Computed values

According to r2SCAN+rVV10 with HSE06 band edges, MgTa₂O₆(100) contacted by MoB(001) (remark: this method failed a lab check: a barrier's change between two metals on one substrate) has an electron barrier of 0.92 eV and a hole barrier of 3.52 eV.
At the r2SCAN+rVV10 level, the Cr(100)/AlP(110) interface shows a shortest distance across of 2.35 Å and an interface dipole of -0.96 eV.
At the r2SCAN+rVV10 level, the interface between K(110) and TaN-terminated TaN(10−11) (tungsten carbide structure) shows a work of separation of 0.94 J/m², a work of adhesion (at most twice the metal's surface energy) of 0.26 J/m², a contact angle of 0 degrees and a spacing of 2.58 Å.
At the r2SCAN+rVV10 with HSE06 band edges level, Fm-3m Li2Te(111) on C2/m MnPS3(001) shows a valence offset (film less substrate) of 2.24 eV and a conduction offset (film less substrate) of 2.17 eV.
At the r2SCAN meta-GGA level, interfacial Fe occupying the Ga site at the Pt(110)/β-Ga₂O₃(100) contact (1.89×10¹⁴ cm⁻²) (remark: a nearly equal site gives another shift; an idealized interface; this method failed its lab check on Si and Ge) shows a segregation energy (from the interior of β-Ga2O3) of -0.33 eV and a shift of the electron barrier (doped less clean) of 0.02 eV.
At the r2SCAN+rVV10 level, the CuAl₂(211)/SrIn₂O₄(100) interface (remark: this method failed a lab check: work of separation) shows a work of separation of 2.45 J/m².
According to r2SCAN+rVV10, Pnma CaZrO3(100) on monolayer MoS2 (remark: an idealized interface; this method failed its lab check) has an inverse interface capacitance with relaxed ions of 5.9 m²/F and an added equivalent oxide thickness with relaxed ions of 2.0 Å.
According to r2SCAN+rVV10 with HSE06 band edges, SnSe₂/ZrSe₂ bilayer has an electron barrier from the lower sheet into the upper of -0.148 eV.
According to r2SCAN+rVV10, the Mn₂Au(001)/Cr₃Si(100) interface has a shortest distance across of 2.52 Å and a contact potential of -0.28 eV.
According to r2SCAN+rVV10, R-3m Al4C3(0001) on R-3m KPrS2(0001) has a work of separation of 0.21 J/m², a shortest distance across of 3.08 Å and an interface dipole of 0.46 eV.
According to r2SCAN+rVV10 with dielectric-dependent hybrid r2SCAN band edges, CdSnAs₂(110) on top of InGaAs₂(100) [zincblende (110)] (remark: not checked against measurements) has a valence offset (film less substrate) of 0.01 eV and a conduction offset (film less substrate) of -0.40 eV.
At the HSE06 + SOC level, the junction between In₀.₁₈₇₅Al₀.₆₂₅Ga₀.₁₈₇₅As and MgSTe (Te content 12.5%) on In₀.₅Ga₀.₅P(110) (remark: this method failed a lab check: barrier for electrons) shows an electron barrier from the first layer into the second of 0.218 eV.
According to r2SCAN+rVV10, P42/mnm GeO2(100) on I-43d Bi4Si3O12(110) has a work of separation of 0.78 J/m², a shortest distance across of 1.80 Å and an interface dipole of 1.12 eV.
According to r2SCAN+rVV10, I4/mcm Hf2Ge(101) on P4/nmm CaHCl(001) (remark: this method failed a lab check: work of separation) has a work of separation of 0.43 J/m².
According to r2SCAN+rVV10, the BaAg₅(0001)/TaO₂(100) interface has a work of separation of 1.13 J/m², a shortest distance across of 2.59 Å and a contact potential of -1.53 eV.
At the r2SCAN with HSE06 band edges level, a Ta₂B/InGaAs₂(110) Schottky contact (remark: this method failed its lab check) shows an electron barrier of -0.21 eV and a hole barrier of 0.72 eV.
At the HSE06 + SOC level, the junction between InGaSb (In content 31.25%) and InAsSb (Sb content 37.5%) on GaSb(001) (remark: a layer has next to no gap) shows an electron barrier from the first layer into the second of -0.641 eV, a hole barrier from the first layer into the second of 0.311 eV, a calculated first layer's gap of 0.351 eV and a calculated second layer's gap of 0.022 eV.
At the r2SCAN+rVV10 level, the BaNbO₃(100)/Rh(100) interface shows a work of separation of 3.00 J/m², a shortest distance across of 2.22 Å and a contact potential of -2.74 eV.
According to r2SCAN+rVV10, the RbLaO₂(10-14)/AlGaAs₂(112) [zincblende (110)] interface has a work of separation of 0.91 J/m², a shortest distance across of 1.76 Å and an interface dipole of -3.34 eV.
At the r2SCAN with hybrid band edges level, an a-Hf₀.₉Nb₀.₁O₂.₀₅/GaN gate stack (remark: a learned potential made the glass) shows a hole barrier of 0.975 eV.
At the HSE06 hybrid DFT level, cubic CdSe(100) on top of CdZnTe₂(001) [zincblende (100)], lattice match 4 (remark: not checked against measurements) shows a valence offset (film less substrate) of -0.81 eV and a conduction offset (film less substrate) of -0.96 eV.
According to r2SCAN meta-GGA, NiGe(101)/Ge(111) contact with B dopant atoms on interfacial Ge sites (1.79×10¹⁴ cm⁻²) (remark: the Fermi level reaches a band edge; an idealized interface; this method failed its lab check) has an electron barrier of 0.40 eV and a hole barrier of -0.04 eV.
According to r2SCAN+rVV10, the YB₄(100)/In₆S₇(101) interface has a shortest distance across of 1.89 Å and an interface dipole of -0.61 eV.
At the r2SCAN with hybrid band edges level, an a-Zr₀.₆Mg₀.₄O₁.₃₇N₀.₁₅/InGaAs₂ gate stack (remark: a learned potential made the glass; this method failed its lab check) shows an electron barrier of 2.414 eV and a hole barrier of 2.20 eV.